According to r2SCAN meta-GGA, GaAl5P5As (Cm, no. 8) (under an applied pressure of 2 GPa) has a cell parameter a of 16.83 Å, a unit cell dimension b of 3.869 Å, a length of lattice vector c of 7.738 Å, a theoretical density of 2.942 g/cm^3, an average nearest-neighbor distance ⟨dNN⟩ of 2.358 Å and a shortest center-to-vertex distance in the Al coordination polyhedron of 2.349 Å.
At the HSE06 hybrid DFT level, GaAl3BAs5 (R3m, no. 160) (biaxially strained by -2.25% in the (0001) plane) shows a cell parameter a of 3.811 Å, a length of lattice vector c of 48.58 Å, a theoretical density of 4.371 g/cm^3, an average nearest-neighbor distance ⟨dNN⟩ of 2.313 Å, a shortest center-to-vertex distance in the Ga coordination polyhedron of 2.382 Å and a longest Ga–X distance (X = first-shell neighbor) of 2.435 Å.
According to r2SCAN+D3(BJ), ZrTiTe4 (C2/m) (at 1 GPa) has a cell parameter a of 14.64 Å, a unit cell dimension b of 3.850 Å, a length of lattice vector c of 6.697 Å, a theoretical density of 6.410 g/cm^3, an average nearest-neighbor distance ⟨dNN⟩ of 2.797 Å and a shortest center-to-vertex distance in the Ti coordination polyhedron of 2.783 Å.
At the r2SCAN+rVV10 level, magnesium molybdenum selenide (MgMoSe4) (C2/c, no. 15) shows a cell parameter a of 7.422 Å, a unit cell dimension b of 15.49 Å, a length of lattice vector c of 6.228 Å, a theoretical density of 4.930 g/cm^3, an average nearest-neighbor distance ⟨dNN⟩ of 2.442 Å and a ∠(a, c) of the conventional cell of 124.9 degrees.